Calculated properties

formula; space group; functional; remark; ΔE_mix vs. Fm-3m Sr and Fm-3m La [meV per atom]
tetragonal SrLa; No. 123; PET-OMAD-S (machine-learned potential); doubtful: the cell and its end members may not have kept one structure; 226.5